crystal; system; functional; result
[Fe(C2H9N2)(OH)(H2O)4]3+ cation in aqueous media; "octahedral, sextet, ligand bound by 1 amine N, protonated at amine N; ligand, in any protonation state: ethylenediamine"; ωB97M-V/SMD//B3LYP-D4 with no outer waters; "WBI of the Fe–N bond to the ligand's amino group 0.29; Wiberg index for the iron–hydroxide bond 0.63; smallest Wiberg bond order among the Fe–OH2 bonds 0.17; maximum Fe–OH₂ Wiberg bond index 0.23"
[Fe(CH5N)(H2O)5]3+ cation in aqueous media; "octahedral, sextet, ligand bound by 1 amine N; ligand, in any protonation state: methylamine"; ωB97M-V/SMD//B3LYP-D4 with no outer waters; "WBI of the Fe–N bond to the ligand's amino group 0.35; smallest Wiberg bond order among the Fe–OH2 bonds 0.22; maximum Fe–OH₂ Wiberg bond index 0.26"